r2SCAN meta-GGA predicts that tetragonal SrN2 [I4/mmm] has a 450 nm reflectance of 54 %, a 550 nm reflectance of 42 %, a 633 nm reflectance of 59 % and a 650 nm reflectance of 59 %.

r2SCAN meta-GGA gives tetragonal Nb5Al3 [I4/mcm] a 450 nm reflectance of 57 %, a 550 nm reflectance of 56 %, a 633 nm reflectance of 55 % and a 650 nm reflectance of 56 %.

r2SCAN meta-GGA predicts that ScZn17Al [R3m] has a 450 nm reflectance of 73 %, a 550 nm reflectance of 71 %, a 633 nm reflectance of 69 % and a 650 nm reflectance of 69 %.

r2SCAN meta-GGA gives cubic Sr2AgIn [Fm-3m] a 450 nm reflectance of 53 %, a 550 nm reflectance of 50 %, a 633 nm reflectance of 36 % and a 650 nm reflectance of 36 %.

r2SCAN meta-GGA predicts that orthorhombic Y3Se2S [Immm] has a 450 nm reflectance of 27 %, a 550 nm reflectance of 62 %, a 633 nm reflectance of 73 % and a 650 nm reflectance of 75 %.

r2SCAN meta-GGA predicts that La2RhGe [Amm2] has a 450 nm reflectance of 47 %, a 550 nm reflectance of 52 %, a 633 nm reflectance of 53 % and a 650 nm reflectance of 53 %.

r2SCAN meta-GGA gives orthorhombic Mg2PdPt [Cmmm] a 450 nm reflectance of 60 %, a 550 nm reflectance of 61 %, a 633 nm reflectance of 67 % and a 650 nm reflectance of 68 %.

r2SCAN meta-GGA predicts that trigonal PaSc2Os3 [P-3m1] has a 450 nm reflectance of 54 %, a 550 nm reflectance of 54 %, a 633 nm reflectance of 52 % and a 650 nm reflectance of 52 %.

r2SCAN meta-GGA gives hexagonal CoAl6Si2 [P-62m] a 450 nm reflectance of 67 %, a 550 nm reflectance of 63 %, a 633 nm reflectance of 63 % and a 650 nm reflectance of 64 %.

r2SCAN meta-GGA gives triclinic Pt2Cu3Zn6 [P1] a 450 nm reflectance of 53 %, a 550 nm reflectance of 64 %, a 633 nm reflectance of 74 % and a 650 nm reflectance of 76 %.

r2SCAN meta-GGA predicts that tetragonal LaRu2SiAs [I4mm] has a 450 nm reflectance of 42 %, a 550 nm reflectance of 45 %, a 633 nm reflectance of 42 % and a 650 nm reflectance of 42 %.

r2SCAN meta-GGA predicts that tetragonal HgTl2Pb2 [I4/mmm] has a 450 nm reflectance of 74 %, a 550 nm reflectance of 76 %, a 633 nm reflectance of 76 % and a 650 nm reflectance of 76 %.